MgCdZnO3 (P2_1/m)
functional: GGA-PBEsol
harmonic average of the effective mass of holes over crystal directions: 0.897 m0
Hill shear modulus: 59.35 GPa
Young's modulus E in the Hill approximation: 158.0 GPa
Poisson's ratio (Voigt–Reuss–Hill average): 0.331
polycrystalline longitudinal elastic wave velocity vl: 6.023 km s⁻¹

GaBr2I (P6_3/mmc)
functional: AM05
volume per atom: 42.4 Å³ per atom

γ-CuI (F-43m), at 1 GPa
functional: GGA-PBEsol
B0: 55 GPa
expt.: CuI (F-43m) at ambient pressure: bulk modulus 35.5 GPa

BaCu2O4 (I4_1/a)
functional: GGA-PBEsol
remark: doubtful
average electronic part of the relative permittivity: 10.01
isotropic average of the lattice thermal conductivity tensor at 300 K: 6.360 W/mK
lattice contribution to the thermal conductivity normal to the c axis at 300 K: 6.625 W/mK
lattice contribution to the c-axis thermal conductivity at 300 K: 5.830 W/mK
average κL at 300 K (isotopically pure): 6.390 W/mK
long-wavelength refractive index n∞ averaged over polarisation directions: 3.163

ZrRuAl2 (F-43m)
functional: PET-OMAD-S (machine-learned potential)
formation energy from the elements: -0.48 eV/atom

RbKAuAs (P21/m)
functional: MS2
remark: doubtful
harmonic average of the effective mass of holes over crystal directions: 1.829 m0

K2NaYI6 (R3)
functional: DD-RSH-CAM
theoretical Eg: 5.91 eV

AlSiCN (P3m1), at 2 GPa
functional: PET-MAD-S 1.6 (machine-learned potential)
isotropic average of the lattice thermal conductivity tensor at 300 K: 283.2 W/mK
lattice contribution to the thermal conductivity normal to the c axis at 300 K: 310.4 W/mK
lattice contribution to the c-axis thermal conductivity at 300 K: 229.0 W/mK
average κL at 300 K (isotopically pure): 291.5 W/mK

YPdP (P6_3/mmc), under biaxial strain of +3% in the (0001) plane, other dimensions fixed
functional: r²SCAN
strain energy per atom: 32.13 meV per atom
average in-plane stress (tensile positive): 8.687 GPa

BaCaBiTaO6 (Cm)
functional: r²SCAN
CBM effective mass: 0.73 m0

Zn7S2Se2Te3 (R3m)
functional: Stillinger-Weber (force field)
volume per atom: 24.5 Å³ per atom

K2CdCl2Br2 (I4/mmm), with the lattice vectors of Rb2CdCl2Br2
functional: HSE
theoretical Eg: 3.97 eV

Cu2ZnSiSe2Te2 (C2)
functional: B3PW91
theoretical Eg (direct): 1.618 eV

MoVP (P-62m)
functional: GGA-PBEsol
formation energy from the elements: -0.66 eV/atom

LaScNi2Sn2 (P-3m1)
functional: MACE-MPA-0 (machine-learned potential)
Hill shear modulus: 42.11 GPa
Young's modulus E in the Hill approximation: 108.2 GPa
C11: 169.2 GPa
C12: 70.05 GPa
C13: 48.96 GPa
C33: 108.0 GPa

LaAu4In (F-43m), with the lattice vectors of LaCu4In
functional: GGA-PBEsol
remark: without LO-TO splitting
highest phonon wavenumber at q = 0 (without LO–TO splitting): 331 1/cm